Calculated properties

Within r2SCAN on r2SCAN+rVV10 geometries, the adsorbed product of the step Ge-O-H* + Hf(NMe2)4 → Ge-O-Hf(NMe2)3* + HNMe2 (earlier: GeCl4 binds at O-H and loses Cl as HCl, then H2O replaces the grafted group's Cl with OH, releasing HCl (three times)) on OH-terminated α-cristobalite SiO₂(101) bearing 4.9 single Si–OH groups per square nanometer (coverage 0.61 per nm²) (remark: the product may have lower forms) is found to have a shift of the vacuum level by the adsorbate (relative to the adsorbate-free surface) of -0.12 eV.